Computed values

c-indium(III) oxide, Mg_{In}–Ti_{In} center, charge +1, spin 1/2, on the In site with 6 O at a mean 2.18 Å and the In site with 6 O at a mean 2.19 Å, about C1 symmetry, nucleus: O with 1 Ti at 1.93 Å and 3 In at 2.32 to 2.48 Å, 2.25 Å from the atom with the most spin; r2SCAN on HSE06 geometries (remark: a lower, rearranged state exists; in a test radical the isotropic part was over 25% off the all-electron value); isotropic hyperfine parameter a for ¹⁷O: -62.3 MHz; electron–nuclear dipolar coupling constant T for ¹⁷O (A∥ = A_iso + 2T): -51.1 MHz
titanium diboride (TiB₂) (P6/mmm), interstitial Rh diffusion; DFT-r2SCAN (remark: not checked against measurements; may not be converged with the cell's size); formation energy of the highest transition state for Rh migration, referenced to bulk Rh: 10.39 eV
AlF2 adsorbed on Al-terminated Al3Ta(110) precovered with 8.6 C per nm², 1.4 nm² cell; rev-vdW-DF2 (remark: this method missed its lab check on clean surfaces; the surface itself rearranges; the layer rearranges into a lower form than its reference; the layer has a lower arrangement that the search missed; may include a further rebuilding of the surface); energy of formation from Al(s), HF(g) and H₂(g): -4.54 eV
rutile SnO2 (P42/mnm), Au on Sn's site, charge -1, spin 1, about D2h symmetry, nucleus: Au with 6 O at 2.13 to 2.16 Å, part of the defect and with the most spin; r2SCAN on HSE06 geometries (remark: transition-metal guests' couplings missed their lab check; the ground state is unsure; the orbital term is left out, and may be large); ¹⁹⁷Au isotropic hyperfine coupling constant: -123 MHz; dipolar part T of the ¹⁹⁷Au hyperfine coupling (A∥ = a_iso + 2T): -1.96 MHz
the reactant complex of the gas-phase reaction RuCp2 + Si(NH2)(OSiH3)3 → Ru(NH2)Cp + Si(OSiH3)3(cyclo[CHCHCHCHCH]), singlet; second reactant: a molecular model of an amino group on oxide; surface modeled: silicon oxynitride; r2SCAN-D4//ωB97X-D3(BJ) (remark: not checked against measurements); enthalpy relative to the separated reactants at 298 K: -30.8 kJ/mol
clean Ir(111), band of the antisymmetric Mo-O stretch of O bonded to Ir and Mo (one mode per cell) at the reacting site after the step MoO2Cl2 → MoO2Cl* + Cl*, cell area 1.0 nm²; rev-vdW-DF2 (remark: the product may have lower forms); mean bond distance of the stretching bonds: 1.780 Å
the gas-phase addition VOCl3 + BCl3 → V(BCl2O)Cl4; transition-state theory with Eckart tunneling on r2SCAN-D4//ωB97X-D3(BJ) (remark: not checked against measurements; may be far slower at low pressure); log10 of the high-pressure-limit rate constant (cm³ molecule⁻¹ s⁻¹) at 100 °C: -20.7; log10 of the high-pressure-limit rate constant (cm³ molecule⁻¹ s⁻¹) at 200 °C: -19.6; log10 of the high-pressure-limit rate constant (cm³ molecule⁻¹ s⁻¹) at 300 °C: -18.8; log10 of the high-pressure-limit rate constant (cm³ molecule⁻¹ s⁻¹) at 400 °C: -18.3
fourth transition state in the aqueous cleavage of the Si-Si bond of SiH3-SiH3 (a cluster model of silicon) by F⁻, 2 further explicit waters, etchant at 1 mol/L, associative path; at this point: H transfer; ωB97M-V/SMD//B3LYP-D4; IAO net charge q(Si) of the central atom: 1.05 e; intrinsic atomic orbital (IAO) charge of the departing silicon: -0.10 e
wurtzite-phase Al₀.₆₇Sc₀.₃₃N (0001) layer between two grounded Ti-terminated TiN (111) contacts, 8 cation planes thick, ordered alloy with zigzag chains of the rarer cation, rock-salt TiN strained to fit the film, abrupt single-domain model, with 1/3 H added for each outermost cation at its top interface, polarized toward the top interface; PBEsol on r2SCAN+rVV10 geometries (remark: the same calculation in HSE06 missed its lab check; the electrode is strained by up to 5.6%); conduction-band offset from the electrode Fermi level (P away from the interface): 0.54 eV; conduction-band offset from the electrode Fermi level (P toward the interface): 1.24 eV; E_F − E_V at the interface that the polarisation points away from: 2.35 eV; Schottky barrier for holes Φ_Bp (P toward the contact): 1.65 eV
one Pb atom on a free-standing 1H-MoSe₂ sheet with a MoSe3 vacancy complex cut from the top side, three Se neighbours of the missing Mo being absent, adatom site after deposition from below; r2SCAN+rVV10 (remark: this method missed its lab check); height above the mid-plane of the sheet: -2.51 Å
vitreous As₂Se₃, reaction As-Se + NH3 → As-NH2 + H-Se of one molecule with one As-Se bond, one 2.42 Å bond taken as typical, in a 100° As–Se–As linkage with 3 Se on the attacked As and 2 As on the leaving-group Se, once the product has formed; r2SCAN+rVV10 (remark: a learned potential made the glass); As(attacked)–Se(leaving) distance: 3.42 Å; r(As_attacked–N_molecule): 1.86 Å; distance d(N–H) between the molecule's N and the H being transferred: 4.39 Å; interatomic distance between the departing Se and the migrating H: 1.50 Å
the transition state of the gas-phase silylation Ni(acac)2 + SiH2Cl2 → Ni(SiHCl2)(acac) + Hacac, singlet path; Hacac: acetylacetone (enol), acac: acetylacetonate; ωB97X-D3(BJ); bond-breaking Ni···O distance: 1.84 Å; Mayer bond order for the Ni-O bond being cleaved: 0.68; bond-breaking H···Si distance: 1.74 Å; Mayer bond order for the H-Si bond being cleaved: 0.30; distance between the Ni and Si atoms of the bond being made: 2.31 Å; Mayer bond order of the forming Ni-Si bond: 0.70
Si₂H₆* + Cl* → SiH₃SiH₂* + HCl* on the Si-terminated TiSi(210) surface (b < c < a); harmonic transition-state theory on rev-vdW-DF2 (remark: this method missed its lab check on barriers; an adsorbate has partly split; only an estimate, as no saddle converged); base-10 logarithm of the per-site forward rate constant in s⁻¹ at 200 °C and unit coverages: 0.9; base-10 logarithm of the per-site forward rate constant in s⁻¹ at 300 °C and unit coverages: 3.0; base-10 logarithm of the per-site forward rate constant in s⁻¹ at 400 °C and unit coverages: 4.4
β-phase ZrF₄(1̄11), top Zr atom (originally bonded to 6 F) carrying 4 HCOO (the surface has 4 F fewer), 1.80 nm² surface cell; r2SCAN+rVV10 (remark: a state may be metastable); Bader atomic charge of Zr: 2.83 e; summed ligand Bader charge: -2.63 e; Δz of the Zr atom (positive outward): 0.80 Å; bond length from the Zr atom to its nearest bonded surface atom: 2.13 Å; number of unbroken bonds between the Zr atom and the surface: 2
amorphous Ga-Zn-O with Ga:Zn = 5:1, O atom (bonded to 3 Ga; 3.09 Å from the defect) at an O vacancy (charge +2; the missing O was bonded to 3 Ga and 1 Zn; nearest metals Ga at 1.9 Å, Ga at 2.3 Å, Zn at 2.5 Å, Ga at 2.8 Å and Ga at 3.0 Å); LAK on r2SCAN geometries (remark: such values missed their lab check; a learned potential made the glass; includes a lasting rearrangement of the glass); C_Q(¹⁷O): 6.17 MHz
(101) surface of α-cristobalite SiO₂ with 4.9 Q³ silanols/nm², band of the O-H stretch of weakly hydrogen-bonded OH bonded to Si (the lower in wavenumber of 2 such; 2 modes per cell) at the reacting site after the step Zn-O-H* + HfCl4 → Zn-O-HfCl3* + HCl (earlier: ZnMe2 binds at O-H and loses Me as CH4, then H2O replaces the grafted group's Me with OH, releasing CH4), cell area 1.6 nm²; DFT-PBEsol (remark: not checked against measurements; the product may have lower forms); integrated IR absorption intensity per cell, polarised along the surface normal: 260 km/mol
monoclinic zirconium dioxide, Cr_{Zr} center, charge -2, spin 2, about C1 symmetry, nucleus: O with 3 Zr at 2.06 to 2.18 Å, 2.8 Å from the atom with the most spin; DFT-HSE06; local p-channel spin population (PAW-sphere projection): 0.009 electrons
amorphous In-Zn oxide (In:Zn = 5:1), In atom (neighbours O at 2.10, 2.16, 2.19 and 2.20 Å; nearest metal In at 3.16 Å; 1.99 Å from the defect) with the most spin in its sphere at an O vacancy with one H 2.6 Å away (charge 0; as H on metal; the missing O was bonded to 3 In; the metals nearest to the vacant site are In at 2.0 Å, In at 2.1 Å, In at 2.3 Å, Zn at 3.3 Å and Zn at 3.3 Å); DFT-r2SCAN (remark: not checked against measurements; a learned potential made the glass; it may ionize in a larger cell; this method's Ga and In couplings were 30 to 70% too small in two measured radicals; the isotropic part lacks core polarization; this form is never the stable one in HSE06); ¹¹⁵In isotropic hyperfine coupling constant: 3359 MHz; principal value of A(¹¹⁵In) with the smallest magnitude: 3289 MHz; ¹¹⁵In HFCC (intermediate-magnitude principal component): 3293 MHz; ¹¹⁵In HFCC (largest-magnitude principal component): 3496 MHz
molybdenite (molybdenum disulphide) (P6₃/mmc), F_{S}–Nb_{Mo} center, 2H polytype, at the measured lattice, charge 0, atom: Nb with 1 F at 2.22 Å and 5 S at 2.42 to 2.43 Å, part of the defect; r2SCAN ΔSCF (remark: such values missed their lab check, which had only other elements); Nb 3d binding energy minus that of niobium substituting for molybdenum in charge state -1: 0.78 eV; Nb 3d initial-state CLS vs. Nb_Mo (q = -1): 0.82 eV; core-hole screening contribution to the Nb 3d binding-energy shift with respect to substitutional Nb_Mo with charge -1: -0.04 eV
hafnia (HfO₂), O recoil, baddeleyite-type monoclinic cell, a < b < c, β = 99°, recoil atom bonded to 4 Hf, 192-atom supercell at 0 K, PKA direction [-0.2 -0.29 -1], 33° off the direction to a bonded neighbour, impact parameter 0.9 Å to the O atom 2.5 Å ahead, single trajectory, PKA energy 42.8 eV; HSE06 on r2SCAN geometries (remark: not checked against measurements); stored energy E_stored of the displacement damage after structural relaxation: 5.88 eV
isolated Pd adatom at the A-type step (square microfacet) of Ag(111); r2SCAN+rVV10 (remark: this method missed its lab check on barriers); migration barrier on the upper terrace, by hopping: 0.068 eV; hop barrier for an adatom attached at the step's foot, moving along the step: 0.453 eV; step-edge crossing barrier for a downward hop, referenced to the adatom at the upper edge: 0.761 eV; ESB for a descending hop (descent transition state relative to terrace transition state): 0.679 eV; E_a for step descent by exchange (initial state at the upper step edge): 0.166 eV; additional step-edge barrier for exchange descent, taken as descent saddle energy minus terrace saddle energy: 0.084 eV
amorphous InGaZnO₄ with 6.9 OH/nm², band of the O-H stretch of OH bonded to two Zn (one mode per cell) at the reacting site before the step O-H* + MoO2Cl2 → O-MoO2Cl* + HCl, cell area 1.2 nm²; DFT-PBEsol (remark: such values missed their lab check in r2SCAN+rVV10; one small patch, and a learned potential made the glass); ω_harm: 3642 cm^-1
bare Pt(111), reaction TaCl5 → TaCl4* + Cl* (dissociative adsorption), 1.07 nm² cell; rev-vdW-DF2//r2SCAN+rVV10 (remark: r2SCAN+rVV10 missed its lab check on barriers; its electronic state is in doubt); E_a from the adsorbed state: 0.20 eV; E_TS relative to separated reactants: -1.52 eV; reverse barrier height E_b,rev: 0.46 eV; overall reaction barrier, maximum energy rise from any state to a subsequent state: 0.20 eV
clean Al(111), ordered monolayer of the carboxylic acid C12H24O2 (R-COOH → RCOO* + ½ H2, R = undecyl), surface density 4.84 molecules per nm², 1 in each cell; optB88-vdW on rev-vdW-DF2 geometries (remark: not checked against measurements; a thicker slab binds a little more weakly); reaction energy per molecule relative to the uncoated surface and gas-phase molecules (negative = favorable): -3.12 eV
w-aluminum nitride, S_{N}–Va_{Al} center, charge 0, spin 1, about Cs symmetry, nucleus: N with 4 Al at 1.89 to 1.90 Å, 2.9 Å from the atom with the most spin, mean of 2 alike, the higher in isotropic coupling's size of 2 such; DFT-HSE06; smallest-magnitude principal value of the ¹⁴N hyperfine tensor: 0.94 MHz; intermediate-magnitude principal value of the ¹⁴N hyperfine tensor: 0.95 MHz; principal ¹⁴N hyperfine coupling constant of largest magnitude: 4.30 MHz; core-polarization correction to the ¹⁴N Fermi-contact hyperfine coupling: -1.02 MHz
dissociation of adsorbed SiH₃Cl into SiH₃* and Cl* on Si-terminated MoSi₂(112) (tetragonal phase) bearing 2.4 (CH₃)₃CN per nm², surface cell area 1.65 nm²; harmonic transition-state theory on rev-vdW-DF2 (remark: this method missed its lab check on clean surfaces' barriers; the barrier may be too low, as DFT didn't follow the whole path); log10 of the rate constant of the forward reaction in s⁻¹ at 200 °C: -1.0; log10 of the rate constant of the forward reaction in s⁻¹ at 300 °C: 1.4; log10 of the rate constant of the forward reaction in s⁻¹ at 400 °C: 3.1; log10 of the reverse reaction rate per site in s⁻¹ at unit coverages and 300 °C: -4.0; log10 γ (reaction probability per gas-phase collision with the surface, no blocking by the layer, 300 °C): -11.0
aqueous cleavage of the Si-O bond of the silicon oxynitride cluster model Si(NH₂)₃-OSiH₃ by HF₂⁻ with NH₄⁺, reactants plus 3 explicit H2O, preformed etchant complex conc. 1 M, associative mechanism; r2SCAN-D4/SMD//B3LYP-D4 (remark: this method missed its lab check); Gibbs free energy of the reactant complex relative to the separated reactants at 25 °C: 10.4 kJ/mol; relative Gibbs energy of TS1 (Si-F formation, 25 °C, separated reactants taken as zero): 14.8 kJ/mol; ΔG for forming the first intermediate, an adduct, from the separate reactants at 25 °C: -42.5 kJ/mol; G(TS2) − G(separated reactants) for H transfer at 25 °C: -35.0 kJ/mol; Gibbs free energy of the second intermediate (adduct) relative to the separated reactants at 25 °C: -32.3 kJ/mol; third transition-state free energy at 25 °C for silicon–oxygen bond formation with hydrogen transfer, referenced to infinitely separated reactants: 2.8 kJ/mol
beta-gallium(III) oxide (C2/m), N_{O}–Sn_{Ga} center, charge state +1, S = 1/2, at the Ga site coordinated by 6 O (average distance 2.00 Å) and the O site coordinated by 3 Ga (average distance 1.87 Å), approximately Cs symmetry; DD-PBE0 on HSE06 geometries; total spin-up minus spin-down population of the Ga atoms: -0.01 electrons; total spin-up minus spin-down population of the N atoms: 0.88 electrons; total spin-up minus spin-down population of the O atoms: 0.13 electrons; total spin-up minus spin-down population of the Sn atoms: 0.00 electrons
InAl₃As₄ (P4̄3m), Siᵢ center, ordered phase of the alloy; DD-RSH-CAM (remark: a lower state may be missing; the guest may have taken a host atom's site; this method missed its lab check); (4+/2+) thermodynamic transition level above the valence band edge: 0.35 eV; (4+/2+) thermodynamic transition level below the conduction band edge: 1.90 eV
gas-phase dissociative ionization e⁻ + VH(vinyl)3 → V(vinyl)3⁺ (rearranged) + H + 2 e⁻; PBE0-D3(BJ)//ωB97X-D3(BJ) (remark: not checked against measurements); thermochemical threshold at 0 K: 8.34 eV
aluminum oxide (Al₂O₃) (R3̄c), cleavage along the (011̄1) plane, corundum-type structure, a corrugated cut whose sides interlock by 0.44 Å, with O outermost on both sides; DFT-r2SCAN (remark: this cut was chosen for its relaxed work, and a flat one may break fewer bonds); rigid decohesion energy at an opening of 0.15 Å: 0.259 J/m^2; rigid decohesion energy at an opening of 0.3 Å: 0.846 J/m^2; rigid decohesion energy at an opening of 0.45 Å: 1.563 J/m^2; rigid decohesion energy at an opening of 0.6 Å: 2.300 J/m^2; rigid decohesion energy at an opening of 0.8 Å: 3.206 J/m^2; rigid decohesion energy at an opening of 1.05 Å: 4.144 J/m^2
amorphous In-Ga-Zn oxide (In:Ga:Zn = 1:4:1), O atom (neighbours Ga at 1.84 Å (which has 4 O), Ga at 1.87 Å (4 O), Zn at 2.00 Å (4 O), In at 2.34 Å (5 O)), defect-free, quenched sample 5, 1 eV broadening, energy scale calibrated to ZnO's measured peak; r2SCAN with a full core hole (remark: such values missed their lab check; a learned potential made the glass); onset energy of the oxygen K-edge NEXAFS spectrum at the 0.25 Mb level: 533.01 eV; center of gravity of the O K-edge absorption from 528 to 548 eV: 538.93 eV; 1st peak energy in O K-XANES (of 2 peaks): 534.2 eV; energy of the 2nd of 2 peaks in the O K-edge XANES: 536.1 eV